First-principles data

Calculations on LiZnGa (space group P-6m2, hexagonal) with PBEsol yield a magnetization M of 0.00 Bohr magnetons per atom.

Calculations on Rb₃VO(CO₃)(O₂)₂ (space group Cm, monoclinic) with r2SCAN yield a magnetization M of 0.00 Bohr magnetons per atom.

With r²SCAN+D3, we obtain for barium disulfide (BaS₂) (space group I4/mcm, tetragonal) a magnetization M of 0.00 Bohr magnetons per atom.

With PBEsol, we obtain for Ba₄PtP₂ (space group P4/mmm, tetragonal) a magnetization M of 0.00 Bohr magnetons per atom.

With r2SCAN, we obtain for Sc₅Zr₅Si₆ (space group Amm2, orthorhombic) a magnetization M of 0.00 Bohr magnetons per atom.

With r2SCAN, we obtain for Ba₇NiGe (space group P-6m2, hexagonal) a magnetization M of 0.15 Bohr magnetons per atom.

Calculations on Zr2Ni2GaSb (space group P-4m2) with r²SCAN+rVV10 yield a magnetization M of 0.00 Bohr magnetons per atom.

With r²SCAN+rVV10, we obtain for ThZnSi (space group P6₃/mmc, hexagonal) a magnetization M of 0.00 Bohr magnetons per atom.

With r²SCAN+rVV10, we obtain for LuAl₃C₃ (space group P6₃/mmc, hexagonal) a magnetization M of 0.00 Bohr magnetons per atom.

With r2SCAN, we obtain for CaGaSn (space group P63/mmc) a magnetization M of 0.00 Bohr magnetons per atom.

With r2SCAN, we obtain for half-Heusler CuCdSb a magnetization M of 0.00 Bohr magnetons per atom.

With r2SCAN, we obtain for HfMoSi (space group F-43m, cubic) a magnetization M of 0.00 Bohr magnetons per atom.

Calculations on NH3OF4 (space group R3) with r²SCAN+D4 yield a magnetization M of 0.00 Bohr magnetons per atom.

With r2SCAN, we obtain for LiSr2CuH6 (space group Pm-3m) a magnetization M of 0.00 Bohr magnetons per atom.

Calculations on TlAg(CN)₂ (space group P4/mmm, tetragonal) with r2SCAN yield a magnetization M of 0.00 Bohr magnetons per atom.

With r2SCAN, we obtain for NaLaGeS₄ (space group P2₁, monoclinic) a magnetization M of 0.00 Bohr magnetons per atom.

Calculations on Mg2Zr2Se2S3 (space group P-3m1) with r2SCAN yield a magnetization M of 0.00 Bohr magnetons per atom.

Calculations on HgNbVO₆ (space group Cm, monoclinic) with r²SCAN+D4 yield a magnetization M of 0.00 Bohr magnetons per atom.

Calculations on cadmium chloride (CdCl₂) (space group R-3m, rhombohedral) with r²SCAN+D4 yield a magnetization M of 0.00 Bohr magnetons per atom.

With r2SCAN, we obtain for ordered MgPd₂Ge₀.₅Si₀.₅ (space group P4/mmm, tetragonal) a magnetization M of 0.00 Bohr magnetons per atom.

With r²SCAN+rVV10, we obtain for Zn₄SbPI₂ (space group I-4, tetragonal) a magnetization M of 0.00 Bohr magnetons per atom.

Calculations on Sr₂HgF₆ (space group Immm, orthorhombic) with r2SCAN yield a magnetization M of 0.00 Bohr magnetons per atom.

Calculations on NbO₂(ClO₂) (space group Cm, monoclinic) with r²SCAN+rVV10 yield a magnetization M of 0.00 Bohr magnetons per atom.

Calculations on LuCuHgSe₃ (space group P6₃mc, hexagonal) with PBE yield a magnetization M of 0.00 Bohr magnetons per atom.